First-principles data

HSE06 run on tetragonal AlInP2 (100) [zincblende (110)] covered by tetragonal ZnSnP2 (110) (remark: not checked against measurements) finished: barrier height for holes going from ZnSnP2 to AlInP2 = 0.28 eV, barrier height for electrons going from AlInP2 to ZnSnP2 = -0.18 eV
r2SCAN+rVV10 with HSE06 band edges run on tetragonal CuBSe2 (101) covered by marcasite-type OsSb2 (110) finished: barrier height for holes going from OsSb2 to CuBSe2 = -0.27 eV, barrier height for electrons going from CuBSe2 to OsSb2 = -1.73 eV
r2SCAN+rVV10 with HSE06 band edges run on hexagonal BN (0001) covered by hexagonal MoSe2 (0001) finished: barrier height for holes going from MoSe2 to BN = 1.43 eV, barrier height for electrons going from BN to MoSe2 = -2.69 eV
r2SCAN+rVV10 run on tetragonal AgAlSe2 (103) covered by tetragonal AgGaSe2 (103), lattice match 4 (remark: not checked against measurements) finished: barrier height for holes going from AgGaSe2 to AgAlSe2 = 0.24 eV, barrier height for electrons going from AgAlSe2 to AgGaSe2 = -0.72 eV
r2SCAN+rVV10 with dielectric-dependent hybrid r2SCAN band edges run on tetragonal InGaP2 (100) [zincblende (110)] covered by tetragonal CdSiAs2 (110) (remark: not checked against measurements) finished: barrier height for holes going from CdSiAs2 to InGaP2 = 0.19 eV, barrier height for electrons going from InGaP2 to CdSiAs2 = -0.16 eV
r2SCAN+rVV10 with HSE06 band edges run on R-3c Ba3W2O9(01-12) on Pnma Ca2Si(011) finished: barrier height for holes going from Ba3W2O9 to Ca2Si = -3.98 eV, barrier height for electrons going from Ca2Si to Ba3W2O9 = 0.26 eV
r2SCAN+rVV10 with HSE06 band edges run on tetragonal AgGaS2 (103) covered by tetragonal AgGaSe2 (103) (remark: not checked against measurements) finished: barrier height for holes going from AgGaSe2 to AgGaS2 = 0.49 eV, barrier height for electrons going from AgGaS2 to AgGaSe2 = -0.39 eV
r2SCAN+rVV10 with HSE06 band edges run on rhombohedral ZnPtF6 (01-12) covered by α-CaF2 (110) finished: barrier height for holes going from CaF2 to ZnPtF6 = 1.31 eV, barrier height for electrons going from ZnPtF6 to CaF2 = 6.53 eV
r2SCAN+rVV10 with HSE06 band edges run on I4/mmm OsAl2(101) on Fm-3m HfO2(111) finished: barrier height for holes going from OsAl2 to HfO2 = 4.73 eV, barrier height for electrons going from HfO2 to OsAl2 = 0.34 eV
r2SCAN+rVV10 with HSE06 band edges run on orthorhombic OsAs2 (010) covered by cubic AlP (110) finished: barrier height for holes going from AlP to OsAs2 = -0.16 eV, barrier height for electrons going from OsAs2 to AlP = 0.85 eV
r2SCAN+rVV10 with HSE06 band edges run on Nowotny–Juza LiZnP (110) covered by cubic GaP (110) finished: barrier height for holes going from GaP to LiZnP = -0.44 eV, barrier height for electrons going from LiZnP to GaP = -0.08 eV
r2SCAN+rVV10 with HSE06 band edges run on I41/amd HfSiO4(110) on Pnma LaBO3(011) finished: barrier height for holes going from HfSiO4 to LaBO3 = -3.97 eV, barrier height for electrons going from LaBO3 to HfSiO4 = -3.41 eV
r2SCAN+rVV10 with HSE06 band edges run on I41/amd BaCu2O2(100) on C2/c BiO2(100) finished: barrier height for holes going from BaCu2O2 to BiO2 = 1.50 eV, barrier height for electrons going from BiO2 to BaCu2O2 = 1.77 eV
r2SCAN+rVV10 with HSE06 band edges run on half-Heusler NbFeSb (110) covered by orthorhombic GdAlO3 (100) (remark: 4f levels left out) finished: barrier height for holes going from GdAlO3 to NbFeSb = -3.43 eV, barrier height for electrons going from NbFeSb to GdAlO3 = 2.15 eV
r2SCAN+rVV10 with HSE06 band edges run on cubic K2SnCl6 (100) covered by cubic BP (100) finished: barrier height for holes going from BP to K2SnCl6 = 2.65 eV, barrier height for electrons going from K2SnCl6 to BP = 0.91 eV
r2SCAN+rVV10 with HSE06 band edges run on I4/mmm Ba2HfS4(001) on P-31m CdAs2O6(10-12) finished: barrier height for holes going from Ba2HfS4 to CdAs2O6 = 1.83 eV, barrier height for electrons going from CdAs2O6 to Ba2HfS4 = -0.77 eV